First-principles data

Calculations on Ca2HfZrP4 [P2/m] (constrained to the Sr2HfZrP4 lattice) with HSE06 (remark: without LO-TO splitting) yield a highest Γ-point phonon frequency of 312 cm^-1. With HSE06, we obtain for HfFe5 [F-43m] (at 5 GPa) (remark: without LO-TO splitting) a highest Γ-point phonon frequency of 409 cm^-1. Calculations on InAuNiSn [P3m1] with PBEsol+DMFT yield a largest paramagnetic-state d-shell local moment at long times of 0.055 μB, a maximum instantaneous local moment of a d shell of 0.959 μB and a ratio of the quasiparticle effective mass to the band mass of 1.128. Calculations on zinc-blende Si0.5Ge0.5 [F-43m] (under biaxial strain of +2.4% in the (110) plane) with PBEsol yield a volume per atom of 22.1 Å³/atom. Calculations on orthorhombic PtGe with PBEsol (remark: without LO-TO splitting) yield a highest Γ-point phonon frequency of 251 cm^-1. With PBEsol, we obtain for Ba5SeS3Te [Cm] a bulk modulus of 41 GPa. Calculations on MgHgZnS3 [P3m1] with r²SCAN yield an electron effective mass of 0.16 m₀. With PET-OMat-S (machine-learned potential), we obtain for Au2SnIn [Fm-3m] a volume per atom of 22.1 Å³/atom. With PBEsol, we obtain for InGa2Zn [P4/mmm] (constrained to the InGa2Sn lattice) (remark: without LO-TO splitting) a highest Γ-point phonon frequency of 126 cm^-1. With sX-LDA, we obtain for LiSrP [P-6m2] a lowest Γ-point phonon frequency excluding acoustic modes (imaginary reported as negative) of 141.3 cm^-1. With HSEsol, we obtain for LaEuPo2 [P4/mmm] (+1.5% shear strain between [001] and [100]) a density of states N(E) averaged over approximately E_F ± 0.2 eV of 0.324 states/eV per atom, an electron spin polarization in an energy window around E_F of 3.22 %, a maximum local spin moment of 6.988 μB, a strain energy of 0.344 meV/atom and a shear stress of 0.203 GPa. Calculations on LiNbOsSi [F-43m] with PBEsol yield an aggregate compressional wave velocity V_P of 5.914 km s⁻¹, a S-wave velocity of the polycrystalline material of 3.198 km s⁻¹ and a θ_D^el of 445.1 K. With LDA, we obtain for rhombohedral Bi2Te3 [R-3m] (+3% uniaxial strain along [11-20]) a strain energy of 4.329 meV/atom and a uniaxial tensile stress (negative in compression) of 1.394 GPa. Calculations on MgZr2Sn [P4/mmm] with r²SCAN yield an in-plane ρλ product of 10.85 10⁻¹⁶ Ω m² and a ρλ along the c-axis of 13.37 10⁻¹⁶ Ω m². With PET-MAD-S 1.6 (machine-learned potential), we obtain for Ag2ZnSiO4 [Pc] (under uniaxial strain of -1% in the [001] direction) a strain energy of 0.282 meV/atom and a uniaxial tensile stress (negative in compression) of -0.693 GPa. Calculations on Ba4Au [Pm-3m] with vdW-DF-C09 yield a formation enthalpy of -0.09 eV/atom.